Relaxed structures from a DFT study of interstitial Ar in HfZrO4 (P-1)

They can include metastable forms and reference structures, such as a clean host or a free molecule. Learned potentials proposed many of the starting structures, and made any amorphous part.

A periodic cell (ArHf24O96Zr24, charge -1, atomic moments summing to 0.7 μB), relaxed in r2SCAN:
145
Lattice="4.2063 -10.4216 -5.2528 -4.2767 -10.3946 5.2606 -6.9153 -0.0147 -10.4522" pbc="T T T"
Zr -3.644 -10.676 -14.212
O -2.484 -9.101 -13.007
O -4.33 -11.304 -12.278
O -4.32 -6.098 -12.254
Zr -0.872 -10.126 -11.975
Hf -3.146 -12.8 -11.571
Hf -3.152 -7.63 -11.566
O -4.883 -13.871 -11.269
O -4.866 -8.701 -11.278
O -6.775 -16.856 -10.557
O -6.73 -11.698 -10.559
O -1.594 -11.695 -10.582
O -6.706 -6.513 -10.576
O -2.058 -9.138 -10.356
O -3.99 -17.21 -9.771
O -3.917 -12.149 -9.669
O -3.888 -6.997 -9.664
Hf -5.619 -18.353 -9.351
Hf -5.628 -13.23 -9.36
Hf -5.625 -8.048 -9.372
Hf -0.493 -8.047 -9.33
Hf -5.56 -2.907 -9.35
Zr -2.735 -15.84 -8.961
Zr -2.7 -5.469 -8.956
Zr -7.886 -15.824 -8.924
Zr -7.853 -10.659 -8.923
Zr -2.725 -10.65 -8.945
Zr -7.845 -5.434 -8.943
O -4.457 -9.55 -8.657
O -4.495 -4.481 -8.694
O -4.458 -14.718 -8.634
O 0.688 -9.533 -8.591
O -6.303 -16.965 -7.953
O -1.141 -11.778 -7.967
O -6.267 -6.597 -7.961
O -6.221 -1.386 -7.98
O -6.264 -11.777 -7.949
O -1.128 -6.569 -7.949
O -6.778 -14.271 -7.706
O -1.65 -14.265 -7.736
O -6.774 -9.08 -7.73
O -1.637 -9.068 -7.719
O -6.727 -3.862 -7.722
O -3.483 -16.533 -7.039
O -8.596 -11.325 -7.032
O -3.451 -11.302 -7.029
O 1.669 -11.314 -7.049
O -3.428 -6.108 -7.022
O -8.537 -6.006 -7.043
Zr -5.185 -15.406 -6.735
Zr -5.193 -10.196 -6.729
Zr -0.042 -10.201 -6.732
Zr -5.16 -5.015 -6.733
Hf -2.341 -18.042 -6.324
Hf -7.396 -12.832 -6.269
Hf -2.288 -12.809 -6.317
Hf -7.414 -7.575 -6.343
Hf -2.267 -7.61 -6.302
O -9.209 -8.479 -6.171
O -3.978 -3.473 -6.058
O -9.147 -13.869 -6.018
O -3.988 -13.895 -6.022
O -3.971 -8.703 -6.017
O 1.154 -8.676 -6.031
O -3.915 -19.203 -5.778
O -0.755 -16.929 -5.369
O -5.848 -16.936 -5.333
O -5.808 -11.701 -5.343
O -0.721 -11.711 -5.344
O -5.812 -6.475 -5.338
O -0.695 -6.495 -5.342
O -6.279 -14.406 -5.12
O -1.21 -14.364 -5.119
O -6.34 -9.062 -5.127
O -1.164 -9.144 -5.108
O -6.291 -3.917 -5.105
O -1.162 -3.939 -5.131
Ar -9.154 -10.461 -4.645
O -3.069 -17.328 -4.406
O -3.032 -12.167 -4.411
O 2.05 -12.166 -4.439
O -3.018 -6.958 -4.415
O 2.115 -6.944 -4.426
O -3.005 -1.754 -4.422
O -7.935 -12.486 -4.26
Hf -4.768 -13.226 -4.129
Hf 0.356 -13.245 -4.148
Hf -4.741 -8.051 -4.13
Hf 0.402 -8.025 -4.146
Hf -4.727 -2.81 -4.141
Zr -1.867 -15.846 -3.704
Zr -1.837 -10.645 -3.704
Zr -1.83 -5.434 -3.714
Zr -6.871 -10.584 -3.598
O 1.539 -14.743 -3.461
O -3.587 -14.731 -3.409
O -3.532 -9.544 -3.418
O 1.565 -9.546 -3.449
O -3.562 -4.338 -3.438
O -8.399 -8.907 -2.976
O -0.268 -16.963 -2.737
O -5.327 -11.787 -2.67
O -0.241 -11.777 -2.725
O -5.387 -6.565 -2.74
O -0.239 -6.56 -2.735
O -0.811 -19.442 -2.523
O -5.906 -14.27 -2.489
O -0.759 -14.26 -2.492
O -0.726 -9.054 -2.498
O -0.729 -3.851 -2.514
O -5.774 -9.052 -2.434
O -2.582 -16.489 -1.776
O -2.523 -11.283 -1.776
O -2.546 -6.082 -1.795
O -7.667 -11.252 -1.721
Zr -4.309 -15.387 -1.502
Zr 0.844 -15.377 -1.527
Zr -4.25 -10.194 -1.476
Zr 0.845 -10.199 -1.528
Zr -4.293 -5.002 -1.515
Zr 0.857 -4.99 -1.53
Hf -1.395 -17.997 -1.063
Hf -6.525 -12.796 -1.079
Hf -1.378 -12.804 -1.075
Hf -1.365 -7.594 -1.088
Hf -1.393 -2.413 -1.101
O -3.109 -13.872 -0.793
O -3.076 -8.656 -0.795
O -3.107 -3.491 -0.794
O 0.088 -1.327 -0.183
O -4.954 -11.696 -0.091
O -0.339 -19.514 0.101
O -0.289 -14.309 0.128
O -5.392 -9.138 0.149
O -0.276 -9.135 0.11
O -0.26 -3.949 0.106
O -2.146 -12.15 0.812
O -2.123 -6.937 0.808
Hf -3.871 -13.214 1.094
Hf -3.853 -8 1.092
Zr -6.107 -10.622 1.527
O -2.701 -14.728 1.813
O -2.695 -9.547 1.763
O -4.521 -11.743 2.484
Zr -3.466 -10.161 3.628

A periodic cell (ArHf24O96Zr24, charge +1, atomic moments summing to 0.9 μB), relaxed in r2SCAN:
145
Lattice="4.2063 -10.4216 -5.2528 -4.2767 -10.3946 5.2606 -6.9153 -0.0147 -10.4522" pbc="T T T"
Zr -3.636 -10.667 -14.193
O -2.143 -11.782 -13.254
O -2.479 -9.08 -12.928
O -4.296 -6.114 -12.265
O -4.359 -11.31 -12.249
Zr -0.962 -10.109 -11.862
Hf -3.181 -12.82 -11.575
Hf -3.149 -7.592 -11.543
O -4.869 -13.908 -11.265
O -4.849 -8.686 -11.257
O -6.703 -11.712 -10.572
O -1.555 -11.729 -10.601
O -6.688 -6.505 -10.551
O -6.714 -1.319 -10.612
O -6.698 -16.951 -10.544
O -2.053 -9.144 -10.323
O -3.889 -12.18 -9.656
O -3.888 -6.952 -9.655
O -3.906 -17.423 -9.624
Hf -5.644 -2.836 -9.464
Hf -5.62 -13.252 -9.371
Hf -5.599 -8.033 -9.363
Hf -5.617 -18.491 -9.327
Hf -0.475 -7.994 -9.349
Zr -7.832 -15.873 -8.921
Zr -2.741 -15.872 -8.932
Zr -2.696 -10.68 -8.931
Zr -7.825 -10.645 -8.941
Zr -7.82 -5.445 -8.915
Zr -2.7 -5.437 -8.932
O -4.451 -14.763 -8.654
O -4.415 -9.552 -8.665
O 0.67 -9.527 -8.669
O -4.42 -4.332 -8.667
O -6.242 -11.781 -7.962
O -1.118 -11.808 -7.961
O -6.255 -17.002 -7.934
O -6.239 -6.58 -7.94
O -1.097 -6.569 -7.948
O -6.744 -14.286 -7.716
O -1.64 -14.298 -7.716
O -6.729 -9.07 -7.716
O -1.618 -9.07 -7.722
O -6.698 -3.861 -7.71
Ar -4.017 -1.958 -7.51
O -8.601 -11.35 -7.112
O 1.691 -11.275 -7.053
O -3.428 -6.143 -7.054
O -3.435 -16.482 -7.007
O -3.419 -11.316 -7.032
O -8.55 -6.113 -6.993
Zr -5.12 -10.193 -6.773
Zr -5.176 -15.398 -6.721
Zr -0.029 -10.204 -6.745
Zr -5.132 -5.028 -6.723
Hf -2.275 -18.003 -6.31
Hf -7.391 -12.789 -6.344
Hf -2.264 -12.822 -6.291
Hf -7.386 -7.608 -6.308
Hf -2.232 -7.613 -6.314
O -4.068 -18.971 -6.033
O -9.101 -13.91 -6.014
O -3.99 -13.889 -5.996
O -3.946 -8.689 -6.014
O 1.175 -8.693 -6.036
O -9.04 -8.77 -5.938
O -3.814 -3.711 -5.815
O -5.796 -11.687 -5.357
O -5.853 -16.874 -5.302
O -0.709 -16.909 -5.325
O -0.711 -11.704 -5.334
O -5.816 -6.51 -5.323
O -0.673 -6.504 -5.334
O -6.315 -14.306 -5.061
O -1.177 -14.346 -5.1
O -6.252 -9.127 -5.134
O -1.153 -9.144 -5.108
O -1.047 -3.968 -5.051
O -6.271 -3.946 -5.097
O -8.221 -11.98 -4.63
O 2.096 -12.151 -4.456
O -3.021 -17.36 -4.399
O -3.047 -12.145 -4.408
O 2.147 -6.963 -4.439
O -2.992 -6.948 -4.408
O -2.873 -1.985 -4.199
Hf -4.741 -13.24 -4.098
Hf 0.4 -13.239 -4.135
Hf -4.691 -8.006 -4.12
Hf 0.419 -8.032 -4.146
Hf -4.732 -2.92 -4.063
Zr -6.887 -10.55 -3.852
Zr -1.821 -15.849 -3.694
Zr -1.824 -10.641 -3.7
Zr -1.795 -5.457 -3.662
O -3.557 -14.747 -3.409
O 1.579 -14.746 -3.425
O -3.582 -9.552 -3.41
O 1.578 -9.529 -3.423
O -3.522 -4.372 -3.323
O -8.619 -9.615 -3.249
O -0.234 -16.984 -2.715
O -0.248 -11.772 -2.73
O -5.562 -11.742 -2.675
O -5.345 -6.577 -2.696
O -0.209 -6.58 -2.718
O -0.756 -19.479 -2.503
O -0.73 -14.274 -2.492
O -5.901 -9.062 -2.49
O -0.739 -9.066 -2.496
O -0.68 -3.864 -2.475
O -5.829 -14.262 -2.409
O -2.532 -16.519 -1.783
O -2.573 -11.315 -1.8
O -2.512 -6.107 -1.76
Zr -4.233 -15.423 -1.478
Zr 0.841 -15.413 -1.511
Zr -4.288 -10.192 -1.494
Zr 0.857 -10.187 -1.516
Zr -4.243 -5.001 -1.458
Zr 0.884 -5.008 -1.521
Hf -1.368 -18.033 -1.065
Hf -1.367 -12.805 -1.088
Hf -1.346 -7.617 -1.065
Hf -1.369 -2.375 -1.124
O -3.061 -13.9 -0.773
Hf -6.323 -12.917 -0.843
O -3.063 -8.694 -0.789
O -3.064 -3.47 -0.775
O -7.247 -10.932 -0.481
O -4.797 -11.743 -0.064
O -0.273 -19.556 0.138
O -0.266 -14.359 0.118
O -5.36 -9.101 0.127
O -0.25 -9.127 0.118
O -0.251 -3.933 0.115
O -2.078 -12.159 0.805
O -2.095 -6.944 0.826
Hf -3.811 -8.021 1.117
Hf -3.767 -13.215 1.17
Zr -6.117 -10.594 1.475
O -2.635 -14.752 1.838
O -2.632 -9.509 1.825
O -4.492 -11.752 2.511
Zr -3.382 -10.208 3.706

A periodic cell (ArHf12O48Zr12), relaxed in r2SCAN with forces of up to 0.13 eV/Å left:
73
Lattice="-6.0065 5.1987 -5.2178 -6.0416 -5.2094 -5.2139 -3.3502 0.0228 10.493" pbc="T T T"
O -8.568 -0.877 -7.04
Zr -10.247 0.306 -6.685
Hf -7.374 -2.389 -6.293
Hf -7.436 2.772 -6.323
O -9.003 1.6 -5.764
O -10.933 -1.263 -5.311
O -6.33 -3.893 -5.135
O -11.418 1.297 -5.082
O -6.238 1.274 -5.066
O -8.148 -1.7 -4.423
O -8.187 3.504 -4.411
Hf -9.853 -2.794 -4.113
Hf -9.854 2.382 -4.055
Zr -12.058 -0.231 -3.673
Zr -6.951 -0.197 -3.681
O -8.637 0.927 -3.31
O -5.323 3.839 -2.752
O -5.365 -1.354 -2.727
O -10.461 -1.336 -2.683
O -5.812 -3.862 -2.519
O -10.988 1.357 -2.453
O -5.821 1.355 -2.46
O -12.806 -0.896 -1.785
O -7.652 -0.868 -1.756
O -2.55 -0.917 -1.831
O -7.632 4.331 -1.798
Zr -9.38 0.247 -1.459
Zr -4.245 0.214 -1.491
Hf -6.493 -2.385 -1.077
Hf -6.449 2.84 -1.085
O -8.204 -3.445 -0.797
O -3.053 1.745 -0.807
O -8.177 1.758 -0.765
O -4.917 -1.282 -0.111
O -10.009 -1.243 -0.051
O -5.369 1.301 0.133
O -10.536 1.303 0.173
Ar -13.402 -0.031 0.589
O -7.227 -1.741 0.836
O -7.209 3.48 0.812
O -12.135 -1.996 0.985
Hf -8.96 -2.793 1.096
Hf -8.922 2.417 1.105
Zr -6.044 -0.189 1.522
Zr -0.95 -0.229 1.481
Zr -11.047 -0.175 1.678
O -7.815 -4.345 1.768
O -7.763 0.895 1.812
O -2.634 0.909 1.799
O -12.593 1.408 2.255
O -4.465 -1.326 2.519
O -9.597 3.876 2.475
O -9.543 -1.328 2.574
O -10.136 -3.81 2.72
O -4.936 1.388 2.742
O -9.985 1.361 2.807
O -6.712 -0.772 3.447
Zr -8.59 -4.954 3.63
Zr -3.358 0.228 3.71
Zr -8.441 0.254 3.787
Hf -5.623 -2.349 4.13
Hf -5.543 2.819 4.187
O -7.427 -3.257 4.28
O -7.285 1.796 4.472
O -4.016 -1.275 5.113
O -9.299 3.906 5.06
O -9.168 -1.233 5.177
O -4.448 1.26 5.323
O -6.384 -1.636 5.97
Hf -8.053 -2.716 6.367
Hf -8.006 2.35 6.395
Zr -5.154 -0.21 6.731
O -6.923 0.815 7.06

A periodic cell (ArHf12O48Zr12), relaxed in r2SCAN with forces of up to 0.15 eV/Å left:
73
Lattice="-6.0065 5.1987 -5.2178 -6.0416 -5.2094 -5.2139 -3.3502 0.0228 10.493" pbc="T T T"
Ar -9.149 -2.049 -7.641
Zr -10.087 0.267 -6.571
Hf -7.259 -2.477 -6.095
O -9.146 1.946 -6.078
O -8.133 -0.524 -6.009
O -10.871 -1.328 -5.376
O -6.254 1.276 -5.204
O -6.173 -3.971 -5.07
O -11.351 1.273 -5.108
O -8.061 3.431 -4.418
O -7.932 -2.087 -4.106
Hf -9.825 2.453 -4.127
Zr -7.006 -0.267 -3.854
Zr -12.03 -0.236 -3.752
O -8.7 0.841 -3.528
O -10.45 -1.364 -2.76
O -5.309 -1.378 -2.751
O -5.439 3.797 -2.826
O -5.803 1.331 -2.577
O -5.763 -3.874 -2.467
O -10.956 1.367 -2.504
O -12.801 -0.926 -1.933
O -2.49 -0.851 -1.854
O -7.591 -0.806 -1.819
O -7.621 4.349 -1.751
Zr -9.332 0.227 -1.579
Zr -4.27 0.177 -1.57
Zr -14.464 0.213 -1.521
Hf -6.44 2.804 -1.159
Hf -6.479 -2.385 -1.149
O -8.183 1.779 -0.872
O -8.212 -3.431 -0.83
O -2.932 1.53 -0.639
O -10.007 -1.27 -0.175
O -4.921 -1.276 -0.127
O -10.45 1.29 0.062
O -5.378 1.269 0.062
O -12.439 -1.548 0.533
O -7.236 -1.735 0.769
O -7.176 3.458 0.754
Hf -8.942 -2.802 1.089
Hf -3.779 2.299 1.119
Hf -8.892 2.431 1.054
Zr -11.076 -0.13 1.359
Zr -6.056 -0.218 1.488
Zr -0.899 -0.229 1.52
O -7.754 -4.295 1.772
O -2.687 0.749 1.833
O -7.795 0.86 1.753
O -12.793 0.785 1.96
O -9.708 -1.312 2.472
O -4.48 -1.338 2.494
O -9.537 3.873 2.467
O -4.958 1.339 2.698
O -10.082 1.402 2.671
O -10.032 -3.815 2.801
O -6.823 -0.926 3.396
Zr -8.549 0.202 3.675
Zr -3.344 0.217 3.723
Hf -5.602 -2.376 4.117
Hf -5.57 2.843 4.062
Hf -10.694 2.861 4.109
O -7.288 1.707 4.355
O -7.221 -3.554 4.507
O -4.023 -1.275 5.092
O -9.143 3.931 5.059
O -9.006 -1.338 5.159
O -4.481 1.317 5.356
O -6.269 -1.794 6.069
Hf -8.091 2.374 6.192
Hf -7.982 -2.851 6.422
Zr -5.136 -0.202 6.736
O -6.884 0.852 6.955

A periodic cell (ArHf12O48Zr12), relaxed in r2SCAN with forces of up to 0.20 eV/Å left:
73
Lattice="-6.0065 5.1987 -5.2178 -6.0416 -5.2094 -5.2139 -3.3502 0.0228 10.493" pbc="T T T"
O -8.621 -1.074 -7.31
Zr -10.357 0.225 -6.881
Hf -7.38 2.774 -6.344
O -9.11 1.734 -6.108
O -11.115 -1.23 -5.448
O -6.32 -3.992 -5.206
O -11.415 1.294 -5.179
O -6.248 1.23 -5.086
Ar -8.796 -0.615 -4.972
O -8.119 3.423 -4.478
Hf -9.876 2.402 -4.175
Hf -9.698 -2.919 -3.931
Zr -12.081 -0.226 -3.767
Zr -6.828 -0.176 -3.48
O -7.769 -2.114 -3.31
O -8.55 1.081 -3.234
O -10.473 -1.343 -2.76
O -5.359 3.833 -2.833
O -5.232 -1.324 -2.723
O -5.858 -3.881 -2.586
O -11.001 1.334 -2.535
O -5.753 1.366 -2.452
O -12.79 -0.891 -1.823
O -2.487 -0.842 -1.798
O -7.627 4.313 -1.801
Zr -14.505 0.161 -1.533
Zr -9.37 0.287 -1.468
O -7.452 -0.528 -1.445
Zr -4.194 0.252 -1.436
Hf -6.607 -2.373 -1.234
Hf -6.5 2.8 -1.067
O -8.271 -3.475 -0.876
O -8.271 1.843 -0.744
O -2.96 1.832 -0.654
O -10.042 -1.297 -0.143
O -4.906 -1.273 -0.134
O -10.559 1.28 0.099
O -5.315 1.298 0.163
O -12.402 -1.715 0.696
O -7.208 -1.84 0.794
O -7.241 3.428 0.858
Hf -8.944 -2.844 1.032
Hf -8.962 2.382 1.116
Zr -0.92 -0.279 1.443
Zr -11.193 -0.252 1.46
Zr -6.083 -0.252 1.452
O -7.823 -4.386 1.743
O -12.917 0.907 1.744
O -2.735 0.629 1.756
O -7.81 0.836 1.783
O -9.561 -1.375 2.449
O -4.504 -1.384 2.488
O -9.614 3.839 2.49
O -10.076 -3.87 2.677
O -4.915 1.338 2.737
O -10.1 1.317 2.758
O -6.8 -0.893 3.394
Zr -3.385 0.125 3.723
Zr -8.511 0.201 3.721
Hf -10.655 -2.469 3.974
Hf -5.642 -2.405 4.106
Hf -5.576 2.815 4.093
O -7.379 -3.448 4.379
O -7.292 1.699 4.406
O -9.337 -1.315 5.123
O -4.081 -1.311 5.113
O -9.142 3.894 5.083
O -4.512 1.253 5.329
O -6.44 -1.689 5.988
Hf -8.143 -2.802 6.284
Hf -8.03 2.394 6.302
Zr -5.199 -0.234 6.724
O -6.821 0.971 7.121

A periodic cell (ArHf12O48Zr12, charge +2), relaxed in r2SCAN with forces of up to 0.34 eV/Å left:
73
Lattice="-6.0065 5.1987 -5.2178 -6.0416 -5.2094 -5.2139 -3.3502 0.0228 10.493" pbc="T T T"
O -8.475 -0.799 -6.964
Zr -10.203 0.263 -6.717
Hf -7.433 -2.422 -6.323
Hf -7.326 2.787 -6.315
O -9.077 1.802 -6.058
O -11.022 -1.205 -5.345
O -6.237 1.21 -5.162
O -6.319 -4.024 -5.106
O -11.353 1.316 -5.087
O -8.166 -1.903 -4.35
O -7.927 3.303 -4.36
Hf -10.059 -2.565 -4.245
Hf -9.787 2.36 -4.12
Zr -6.947 -0.256 -3.72
Zr -12.141 -0.139 -3.688
Zr -6.557 4.811 -3.686
O -8.719 0.762 -3.491
O -5.358 -1.403 -2.731
O -10.552 -1.299 -2.736
O -5.192 3.75 -2.698
O -5.881 1.328 -2.565
O -5.81 -3.914 -2.496
O -10.974 1.368 -2.482
O -8.393 -3.319 -1.878
O -7.659 4.34 -1.938
O -12.798 -0.869 -1.763
O -7.59 -0.785 -1.746
O -2.497 -0.83 -1.735
Zr -4.309 0.222 -1.576
Zr -14.531 0.208 -1.478
Zr -9.384 0.193 -1.508
Hf -6.47 -2.39 -1.097
Hf -6.549 2.788 -1.118
O -3.225 1.919 -1
O -8.265 1.793 -0.846
O -7.98 -3.834 -0.518
O -10.015 -1.326 -0.124
O -4.928 -1.266 -0.117
O -10.521 1.244 0.131
O -5.458 1.313 0.064
O -12.3 -1.817 0.847
O -7.29 -1.759 0.768
O -7.247 3.488 0.781
Ar -2.917 0.382 1.003
Hf -8.954 2.379 1.112
Hf -9.035 -2.787 1.17
Zr -11.186 -0.217 1.534
Zr -6.105 -0.241 1.49
O -12.936 0.817 1.798
O -7.792 0.858 1.784
O -7.825 -4.278 1.854
O -9.601 -1.354 2.535
O -4.432 -1.357 2.509
O -9.566 3.849 2.539
O -4.872 1.344 2.639
O -10.074 1.359 2.741
O -10.141 -3.838 2.761
O -6.755 -0.895 3.421
Zr -8.511 0.191 3.726
Zr -3.472 0.093 3.759
Hf -5.573 2.805 4.118
Hf -5.633 -2.434 4.165
O -7.355 -3.455 4.443
O -7.255 1.698 4.403
O -9.013 3.87 5.147
O -9.197 -1.321 5.158
O -4.057 -1.306 5.16
O -4.454 1.258 5.319
O -6.34 -1.789 6.09
Hf -8.079 -2.81 6.334
Hf -7.983 2.306 6.297
Zr -5.159 -0.247 6.796
O -6.912 0.771 6.999

A periodic cell (ArHf24O96Zr24, charge -1, atomic moments summing to 0.7 μB), relaxed in r2SCAN:
145
Lattice="4.2063 -10.4216 -5.2528 -4.2767 -10.3946 5.2606 -6.9153 -0.0147 -10.4522" pbc="T T T"
Zr -3.593 -10.645 -14.165
O -2.504 -9.067 -12.97
O -4.311 -11.297 -12.243
O -4.286 -6.1 -12.234
Zr -0.909 -10.198 -11.991
Hf -3.148 -12.819 -11.549
Hf -3.104 -7.6 -11.546
O -4.862 -13.899 -11.27
O -4.795 -8.677 -11.257
O -6.735 -16.931 -10.563
O -1.583 -11.7 -10.587
O -6.695 -6.477 -10.551
O -6.678 -1.288 -10.55
O -6.691 -11.727 -10.537
O -7.029 -9.105 -10.255
O -2.025 -9.134 -10.35
O -3.901 -12.169 -9.66
O -3.914 -17.366 -9.64
O -3.846 -6.933 -9.648
Hf -5.644 -18.436 -9.358
Hf -5.628 -13.243 -9.371
Hf -0.458 -8.034 -9.379
Hf -5.59 -2.829 -9.355
Hf -5.559 -8.011 -9.341
Zr -2.705 -10.642 -8.96
Zr -7.869 -15.861 -8.91
Zr -2.714 -15.851 -8.932
Zr -7.81 -5.435 -8.915
Zr -2.662 -5.424 -8.926
Zr -7.762 -10.654 -8.802
O -4.444 -14.754 -8.662
O 0.703 -9.543 -8.666
O -4.411 -4.343 -8.65
O -4.415 -9.529 -8.642
O -1.111 -11.776 -7.975
O -1.097 -6.578 -7.958
O -6.266 -16.978 -7.943
O -6.211 -11.796 -7.911
O -6.224 -6.571 -7.929
O -6.227 -1.37 -7.945
O -6.759 -14.274 -7.703
O -1.62 -14.274 -7.745
O -6.709 -9.072 -7.662
O -1.605 -9.065 -7.726
O -6.718 -3.863 -7.709
O -3.428 -11.301 -7.089
O -3.436 -16.507 -7.024
O 1.71 -11.294 -7.039
O -8.531 -6.092 -6.997
O -3.392 -6.083 -7.001
O -8.535 -11.27 -6.942
Zr -0.023 -10.194 -6.75
Zr -5.16 -15.397 -6.735
Zr -5.122 -10.192 -6.706
Zr -5.124 -4.987 -6.729
Hf -2.256 -12.799 -6.361
Hf -2.254 -18.012 -6.306
Hf -7.381 -12.819 -6.276
Hf -7.359 -7.603 -6.274
Hf -2.226 -7.61 -6.3
O -3.99 -19.072 -6.024
O -9.111 -13.878 -5.994
O -3.965 -13.906 -6.037
O -9.082 -8.669 -5.986
O -3.951 -8.661 -6.02
O 1.17 -8.695 -6.026
O -3.936 -3.462 -6.031
O -5.813 -16.877 -5.315
O -0.748 -16.826 -5.312
O -5.838 -11.683 -5.33
O -0.691 -11.702 -5.338
O -5.793 -6.483 -5.311
O -0.662 -6.502 -5.339
O -6.279 -14.316 -5.073
O -1.176 -14.3 -5.103
O -6.276 -9.122 -5.089
O -1.153 -9.147 -5.112
O -6.258 -3.927 -5.101
O -1.143 -3.946 -5.108
O -3.1 -12.058 -4.637
O -3.035 -17.345 -4.411
O -8.152 -12.164 -4.386
O 2.121 -12.144 -4.417
O -2.973 -6.951 -4.378
O 2.135 -6.975 -4.426
O -2.983 -1.719 -4.428
Hf -4.696 -13.202 -4.121
Hf 0.407 -13.214 -4.129
Hf -4.703 -8.021 -4.101
Hf 0.398 -8.046 -4.124
Hf -4.687 -2.811 -4.142
Zr -1.841 -15.829 -3.7
Zr -1.872 -10.719 -3.719
Zr -6.978 -10.624 -3.704
Zr -1.793 -5.404 -3.712
O -3.567 -9.572 -3.468
O -3.545 -14.707 -3.398
O 1.571 -14.749 -3.444
O -8.705 -9.537 -3.405
O 1.582 -9.539 -3.415
O -3.528 -4.315 -3.424
O -0.246 -16.967 -2.729
O -5.448 -11.767 -2.747
O -0.253 -11.746 -2.693
O -0.229 -6.564 -2.724
O -5.324 -6.546 -2.692
O -0.763 -19.461 -2.484
O -0.721 -14.273 -2.483
O -5.904 -9.028 -2.513
O -0.74 -9.044 -2.459
O -0.686 -3.824 -2.485
O -5.848 -14.252 -2.448
O -2.807 -11.877 -2.184
O -2.565 -16.517 -1.799
O -7.696 -11.274 -1.766
O -2.452 -5.929 -1.746
Zr -4.359 -10.231 -1.583
Zr -4.289 -15.397 -1.476
Zr 0.862 -15.414 -1.511
Zr 0.895 -10.169 -1.481
Zr -4.254 -4.951 -1.487
Zr 0.89 -4.99 -1.501
Hf -1.397 -18.008 -1.074
Hf -1.399 -12.881 -1.082
Hf -6.487 -12.765 -1.053
Hf -1.405 -7.513 -1.099
Hf -1.327 -2.374 -1.071
O -3.314 -8.312 -0.939
O -3.068 -3.421 -0.781
O -3.036 -14.02 -0.669
Ar -2.09 -10.326 -0.507
O -4.888 -11.755 -0.053
O -0.295 -19.541 0.126
O -0.248 -14.384 0.122
O -0.248 -3.912 0.132
O -5.42 -9.116 0.164
O -2.082 -6.955 0.831
O -2.021 -12.336 0.99
Hf -3.84 -7.98 1.089
Hf -3.815 -13.24 1.159
Zr -6.038 -10.62 1.548
O -2.697 -14.815 1.856
O -2.632 -9.479 1.867
O -4.455 -11.736 2.549
Zr -3.377 -10.154 3.744

A periodic cell (ArHf12O48Zr12, charge +1, atomic moments summing to 0.9 μB), relaxed in r2SCAN with forces of up to 0.19 eV/Å left:
73
Lattice="-6.0065 5.1987 -5.2178 -6.0416 -5.2094 -5.2139 -3.3502 0.0228 10.493" pbc="T T T"
O -8.549 -0.867 -6.998
Zr -10.287 0.192 -6.733
Hf -7.394 -2.383 -6.277
Hf -7.38 2.773 -6.312
O -9.103 1.74 -6.034
O -10.979 -1.295 -5.34
O -6.335 -3.944 -5.092
O -6.271 1.245 -5.108
O -11.326 1.277 -5.04
O -8.155 -1.761 -4.394
O -8.04 3.318 -4.378
Hf -9.776 2.338 -4.07
Zr -12.079 -0.234 -3.664
Zr -6.908 -0.222 -3.662
O -8.671 0.794 -3.395
O -10.576 -1.363 -2.734
O -5.303 -1.384 -2.667
O -5.358 3.854 -2.727
O -5.823 1.377 -2.517
O -5.909 -3.849 -2.441
O -10.954 1.324 -2.425
Ar -8.603 -2.76 -1.999
O -2.502 -0.851 -1.762
O -7.703 4.3 -1.841
O -12.84 -0.892 -1.749
O -7.457 -0.662 -1.643
Zr -4.25 0.226 -1.518
Zr -14.564 0.195 -1.432
Zr -9.355 0.242 -1.444
Hf -6.497 2.819 -1.102
Hf -6.292 -2.364 -0.934
O -3.116 1.807 -0.875
O -8.255 1.817 -0.795
O -7.914 -4.001 -0.222
O -10.017 -1.313 -0.079
O -4.85 -1.279 -0.035
O -5.447 1.267 0.085
O -10.522 1.257 0.174
O -7.274 -1.737 0.8
O -7.247 3.487 0.816
O -12.359 -1.754 0.858
Hf -3.892 2.359 0.994
Hf -8.95 2.395 1.137
Hf -9.022 -2.815 1.213
Zr -0.975 -0.248 1.475
O -2.834 0.615 1.548
Zr -11.198 -0.216 1.57
Zr -6.081 -0.217 1.553
O -7.794 0.871 1.825
O -7.721 -4.22 1.945
O -12.938 0.858 1.851
O -9.581 3.868 2.522
O -4.5 -1.414 2.555
O -9.608 -1.339 2.58
O -4.995 1.317 2.733
O -10.115 -3.837 2.775
O -10.086 1.359 2.778
O -6.788 -0.9 3.463
Zr -3.47 0.031 3.697
Zr -8.508 0.218 3.769
Hf -5.657 -2.449 4.192
Hf -5.623 2.814 4.157
O -7.359 -3.49 4.495
O -7.314 1.741 4.456
O -4.081 -1.309 5.144
O -9.158 -1.282 5.198
O -9.15 3.924 5.154
O -4.449 1.28 5.331
O -6.364 -1.765 6.101
Hf -8.098 -2.821 6.386
Hf -8.068 2.408 6.358
Zr -5.187 -0.222 6.775
O -6.898 0.868 7.045
